Computed values

- pristine InP(110), C atom (bonded to 3 H and Si; one of 2 alike) of intact adsorbed SiMe2(NMe2)2, surface coverage 0.68 nm⁻²: r²SCAN+rVV10 bond length C-H 1.09 Å, bond length C-Si 1.86 Å, height above the adsorbate-free surface's top heavy atom 3.4 Å
- elementary step CHCHCHCHC(ad) → CHCHC(ad) + C2H2(ad) on HfSi(210) terminated by Si atoms (axis order b < c < a): rev-vdW-DF2 (remark: not checked against measurements) reaction energy (each species adsorbed separately) 0.32 eV
- a-In–Ga–Zn–O with cation ratio In:Ga:Zn = 3:2:1, Zn atom (bonded to 4 O at 1.88 to 2.22 Å), defect-free quenched configuration #4: HSE06 on r²SCAN geometries (remark: such values missed their lab check; a learned potential made the glass) quadrupole coupling C_Q of ⁶⁷Zn -29.5 MHz
- Pca2_1 Hf0.5Zr0.5O2(111) ferroelectric capacitor with Rh(111) electrodes under short-circuit boundary conditions, 6 cation planes thick, ordered alloy, fcc Rh strained to fit the film, abrupt single-domain model, polarization counted from cubic fluorite, with 1 O removed for each outermost cation at its top interface, polarized away from the top interface: RPBE on r²SCAN+rVV10 geometries (remark: not checked against measurements; includes any change in the interface's reconstruction) energy change from the stoichiometric interface (relative to O2 at 0 K, uncorrected) 2.94 eV per O removed
- initially unpassivated 4H-SiC(11-20) with 18.6 nm⁻² adsorbed Cl, removal of one surface atom as SiCl4(g), simulation cell with a 1.07 nm² cross-section parallel to the surface: HSE06//r²SCAN+rVV10 (remark: not checked against measurements; a rebuilt layer, which a real surface needn't reach; an upper bound) removal energy (at the easiest site found, with any ligands taken from the surface) -2.05 eV
- gaseous S(OtBu)2, name: bis(tert-butoxo)sulfur: binary-encounter-Bethe (BEB) theory on G0W0 levels//ωB97X-D3(BJ) (remark: this method missed its lab check) peak total electron-impact ionization cross section 30.4 Å²
- a-In–Ga–Zn–O with cation ratio In:Ga:Zn = 1:2:1, O atom (bonded to 1 In and 2 Ga; 3.97 Å from the defect) at an O vacancy with one H 3.9 Å away (charge -1; as H on metal; the missing O was bonded to 1 In and 2 Ga; the metals nearest to the vacant site are In at 1.4 Å, Ga at 1.7 Å, Zn at 2.2 Å, Ga at 2.8 Å and Zn at 3.6 Å): r2SCAN (remark: such values missed their lab check; a learned potential made the glass; metals trap two of the electrons, and in HSE06 such forms are almost never as stable as charge +1) quadrupole coupling C_Q of ¹⁷O 4.66 MHz, field-gradient asymmetry η 0.73
- initially bare Cu2O(111), after adsorbing 2.4 HCl per nm², 1.24 nm² cell: r²SCAN+rVV10 (remark: a rebuilt layer, which a real surface needn't reach; from a provisional projection) mean ICOHP of the intact back bonds to Cu, O before the modification (surface Cu bonded to 1 Cl of the added atoms) -1.35 eV, mean ICOHP of the intact back bonds to Cu, O after the modification (surface Cu bonded to 1 Cl of the added atoms) -1.15 eV
- indium zinc oxide (amorphous, 1 In per 3 Zn), O atom (bonded to 1 In and 3 Zn at 1.93 to 2.26 Å), defect-free quenched configuration #5: r2SCAN (remark: such values missed their lab check; a learned potential made the glass) quadrupole coupling C_Q of ¹⁷O -2.09 MHz, field-gradient asymmetry η 0.58
- Ti(C6H6)2* on Si-terminated C54-TiSi2(111) with 1.7 preadsorbed C6H6* per nm², 1.82 nm² of surface per periodic cell: rev-vdW-DF2 (remark: this method missed its lab check on clean surfaces; it binds differently on the clean surface) change in adsorption energy from the clean surface (positive if weaker) -0.20 eV
- a-In–Ga–Zn–O with cation ratio In:Ga:Zn = 1:4:1, O atom (bonded to 1 In and 2 Ga; 2.36 Å from the defect) at an O vacancy (charge 0; the missing O was bonded to 2 Ga and 1 Zn; nearest metals Ga at 1.5 Å, Ga at 1.6 Å, Zn at 2.7 Å, Ga at 3.0 Å and Ga at 3.5 Å): LAK on r²SCAN geometries (remark: such values missed their lab check; a learned potential made the glass) quadrupole coupling C_Q of ¹⁷O 5.11 MHz
- H in place of one Si atom in the top plane of the Si-terminated MnP-type RhSi(011) surface, axes b < a < c, H sits at the side of the vacancy, whose formation is included: r²SCAN+rVV10 on rescaled rev-vdW-DF2 geometries (remark: the same calculation in rev-vdW-DF2 missed its lab check on pure metals) substitution energy (H taken from gaseous ½ H2, Si returned to solid Si) 1.61 eV, segregation energy (from the like site 4.2 Å deep, negative if this site is favored) -1.01 eV
- K on Ni's site in amorphous Ni60Nb40, mean over sites: PBEsol on r²SCAN geometries (remark: not checked against measurements; a learned potential made the glass; only 2 sites gave a value) substitution energy (against bulk K and bulk Ni) 5.69 eV
- monoclinic ZrO2 (P21/c), Ga on Zr's site next to a vacancy of O, charge +2, spin 1/2, on the O site with 3 Zr at a mean 2.09 Å, about C1 symmetry, nucleus: Ga with 5 O at 1.92 to 2.03 Å, part of the defect, 1.97 Å from the atom with the most spin: HSE06 (remark: the isotropic part lacks core polarization) isotropic ⁶⁹Ga hyperfine coupling a -80.7 MHz, axial ⁶⁹Ga hyperfine coupling b (A∥ = a + 2b) 0.77 MHz
- MnCl2 surface with (10-14) orientation, reaction Mn* + Cl* + H(Me2amd)(g) → Mn(Me2amd)* + HCl(g) (Me2amd = N,N'-dimethylacetamidinate) at a top Mn atom (originally bonded to 5 Cl), simulation cell with a 1.58 nm² cross-section parallel to the surface: ωB97M-V//r²SCAN+rVV10 (remark: not checked against measurements) reaction energy of the ligand's uptake 0.42 eV
- CH3CN adsorbed on the Si-terminated CoSi2(111) surface precovered with 16.1 Si atoms/nm², 1.12 nm² of surface per periodic cell: RPBE//rev-vdW-DF2 (remark: the same calculation in rev-vdW-DF2 missed its lab check on clean surfaces) adsorption energy (negative if bound) -0.24 eV, change in adsorption energy from the clean surface (positive if weaker) 0.16 eV